the gas-phase dissociative ionization e⁻ + MnCp(CO)2(PH3) → MnCp(CO)2 + PH3⁺ + 2 e⁻ was studied in PBE0-D3(BJ)//ωB97X-D3(BJ) (remark: not checked against measurements; the double hybrid and the other functionals disagree; a ground state's spin is unsure), where its thermochemical threshold energy at 0 K equals 11.18 eV. Within TASK, interstitial H near the interface of HfO2/SiO2 on Si(001) (1.3 Å into the amorphous SiO2 from interface 1, the upper (001) face of Si against SiO2, bonded to 1 Si at charge +1, bonded to 1 Si at charge -1) (remark: one site in one model; shallow levels aren't counted; its rebonding leaves an atom further out short of a bond) is found to have a stable charge with the Fermi level at the VBM of Si of 1 e and a stable charge with the Fermi level at the CBM of Si of -1 e.